When W_Zn with added H near the a-Al₂O₃/a-InGaZn₄O₇ interface (2.7 angstroms inside the InGaZn₄O₇ (amorphous) from interface 1) is calculated with r2SCAN meta-GGA (remark: one site in one model; this method missed its lab check), the O-H bond length (charge state +5) is 1.004 Å, the harmonic O-H stretch wavenumber (charge state +5) is 2897 cm-1, the anharmonic O-H stretch wavenumber (charge state +5) is 2457 cm-1, the harmonic O-D stretch wavenumber (charge state +5) is 2109 cm-1 and the anharmonic O-D stretch wavenumber (charge state +5) is 1876 cm-1.